Q: What does r²SCAN give for Si-site W impurity at the Lomer edge dislocation with C core in SiC (F-43m) (Burgers vector 1/2⟨110⟩, line along ⟨110⟩, glide plane (001), core structure: 5/7 ring, one defect per 12.3 Å of line) (remark: this method missed its lab check in Si; may be much too strong, as the cell's other dislocations add to the shear; the crystal between the cell's cores is strongly sheared)?
A: The segregation energy to the dislocation with EF at VBM + 0.34 eV, sign chosen so that positive means attraction is 0.81 eV and the segregation energy to the dislocation with EF at VBM + 1.66 eV, sign chosen so that positive means attraction is 1.69 eV.

Task: estimate the r²SCAN result for Hf on Si's site at the perfect screw dislocation in Si (Fd-3m) (Burgers vector 1/2⟨110⟩, line along ⟨110⟩, core structure: glide set, reconstructed with a double period, one defect per 15.4 Å of line) (remark: this method missed its lab check).
Answer: segregation energy to the dislocation with EF at VBM + 0.21 eV, sign chosen so that positive means attraction 1.69 eV and segregation energy to the dislocation with EF at VBM + 0.57 eV, sign chosen so that positive means attraction 1.69 eV

Task: estimate the HSE06 on r2SCAN geometries result for Ga_In at the P core of the 30° Shockley partial dislocation in InP (F-43m) (Burgers vector 1/6⟨112⟩, line along ⟨110⟩, glide plane (111), core structure: glide set, with its core atoms paired along the line, one defect per 16.7 Å of line) (remark: the same calculation in r2SCAN missed its lab check in Si).
Answer: segregation energy to the dislocation for charge state 0, sign chosen so that positive means attraction 0.14 eV

Task: estimate the r²SCAN result for the As vacancy at the As core of the vacancy-type Frank partial dislocation in GaAs (F-43m) (partial with b = 1/3⟨111⟩ bounding a (111) stacking fault, ξ ∥ ⟨110⟩, lowest-energy core of those found, 1 defect per 16.0 Å of line length) (remark: this method missed its lab check in Si; includes the potential of a charged line, which depends on the cell; may include the metastable core's own relaxation).
Answer: segregation energy to the dislocation with EF at VBM + 0.09 eV, sign chosen so that positive means attraction 2.93 eV and segregation energy to the dislocation with EF at VBM + 0.85 eV, sign chosen so that positive means attraction 2.79 eV